{"compound": "YZr5Zn6(001) surface", "space_group": "Immm", "system": "d_slab = 7.1 Å", "method": "WC", "electron work function [eV]": 3.28}